First-principles data

Q: What does r²SCAN give for Ag₃RhLa₄ [Pmm2] (remark: doubtful)?
A: The smallest first-neighbour distance of lanthanum is 2.615 angstrom.

Q: What does r²SCAN give for La4PdPt3Si4 [C2]?
A: The smallest first-neighbour distance of lanthanum is 3.181 angstrom and the d_max from La to its first coordination shell is 3.292 angstrom.

Task: estimate the r²SCAN result for La₃B₂C₂N₂ [C2/m].
Answer: smallest first-neighbour distance of lanthanum 2.578 angstrom and d_max from La to its first coordination shell 2.876 angstrom

Task: estimate the r²SCAN result for double perovskite IrZnLa₂O₆.
Answer: smallest first-neighbour distance of lanthanum 2.405 angstrom and d_max from La to its first coordination shell 2.781 angstrom